Simulation summary

amorphous In-Ga oxide (In:Ga = 1:2), O atom (bonded to 1 In and 2 Ga; 3.94 Å from the defect) at an O vacancy holding two H (charge 0; as two H on metals; the missing O was bonded to 1 In and 2 Ga; nearest metals Ga at 2.0 Å, Ga at 2.2 Å, In at 2.3 Å, Ga at 2.8 Å and Ga at 3.5 Å) by r²SCAN (remark: not checked against measurements; a learned potential made the glass; with the core hole its sign may differ) -> initial-state O 1s binding-energy shift (relative to its element's mean in the defect-free film) -0.07 eV, initial-state O 1s binding-energy shift (relative to the same atom without the defect) -0.04 eV